Sr2FeMoO6 (space group P4/mmm) by r2SCAN (remark: doubtful) => calculated E_gap 0.00 eV [expt.: Sr2FeMoO6 (double perovskite, P4/mmm): band gap = 0 eV (metallic, no gap)]
Magnéli phase Ti9O17, (010) biaxial strain, ε = -1% by HISS => average DOS within approximately ±0.4 eV of the Fermi level 0.277 states/eV per atom